Simulation summary

At the PBEsol level, Ag substituting for Pt in MgPt2In in P4/mmm (1 in 16) shows a density of states within about 0.4 eV of the Fermi energy of 0.325 states/eV per atom.